Computed values

1. Co-doped Σ3 (111)[1-10] coherent twin grain boundary of fcc Rh, dopant on Rh site, 3.2 dopant atoms/nm²: PBEsol + Landauer transport (remark: the same calculation in r2SCAN missed its lab check on pure metals' clean boundaries; what a magnetic solute adds depends strongly on the functional; may not be converged) solute-induced increase in specific grain boundary resistance 0.0861 fΩ m², AR 0.164 fΩ m², mean electron reflectivity 26.5 %, G/A (Landauer) 1.616 ×10¹⁵ S/m²
2. Mg at the Σ5 symmetric tilt GB in bcc W with boundary plane (310) and tilt axis [001], dopant on W site, 6.3 dopant atoms/nm²: r2SCAN + Landauer transport (remark: this method missed its lab check on pure metals' clean boundaries; the solute changed the boundary's structure; may not be converged) solute-induced increase in specific grain boundary resistance 1.43 fΩ m², AR 2.57 fΩ m², mean electron reflectivity 69.1 %, G/A (Landauer) 0.2693 ×10¹⁵ S/m²
3. interstitial B at the Σ5 (310)[001] symmetric tilt grain boundary in θ-CuAl2, with 1.1 solute atoms per square nanometre: r2SCAN + Landauer transport (remark: this method missed its lab check on pure metals' clean boundaries; may include another fault beside the boundary; may not be converged) solute-induced increase in specific grain boundary resistance 0.115 fΩ m², AR 0.617 fΩ m², mean electron reflectivity 36.4 %, G/A (Landauer) 0.5895 ×10¹⁵ S/m²
4. Ru at the (114)[1-10] Σ9 STGB of fcc Cu, dopant on Cu site, 0.92 dopant atoms/nm²: r2SCAN + Landauer transport (remark: this method missed its lab check on pure metals' clean boundaries; a lower structure may exist; may not be converged) solute-induced increase in specific grain boundary resistance 0.13 fΩ m², AR 0.248 fΩ m², mean electron reflectivity 21.9 %, G/A (Landauer) 0.8844 ×10¹⁵ S/m²
5. Ta-doped Σ3 (111)[1-10] coherent twin grain boundary of fcc Ir, dopant on Ir site, 5.21 dopant atoms/nm²: LAK + Landauer transport (remark: the same calculation in r2SCAN missed its lab check on pure metals' clean boundaries; may not be converged) solute-induced increase in specific grain boundary resistance 0.323 fΩ m², AR 0.422 fΩ m², mean electron reflectivity 44.0 %, G/A (Landauer) 1.041 ×10¹⁵ S/m²
6. Cu at the Σ9 (221)[1-10] symmetric tilt grain boundary in bcc Mo, substituting for Mo, 3.36 solute atoms per nm²: LAK + Landauer transport (remark: the same calculation in r2SCAN missed its lab check on pure metals' clean boundaries; may not be converged) solute-induced increase in specific grain boundary resistance 0.129 fΩ m², AR 1.07 fΩ m², mean electron reflectivity 55.3 %, G/A (Landauer) 0.5146 ×10¹⁵ S/m²